With rev-vdW-DF2, we obtain for WSi4As2P4 (P-6m2) a volume of 20.2 Å³ per atom.